DFT results

| Crystal | Symmetry | Functional | Electron occupation of the 3p subshell per potassium atom | Occupied K 3p band centre relative to the VBM [eV] | Electron occupation of the 3p subshell per silicon atom | Occupied Si 3p band centre relative to the VBM [eV] | Electron occupation of the 2p subshell per oxygen atom | Occupied O 2p band centre relative to the VBM [eV] |
|---|---|---|---|---|---|---|---|---|
| K2Si2O5 | Cc | DFT (r2SCAN) | 6.0 | -11.27 | 1.0 | -4.48 | 5.2 | -2.47 |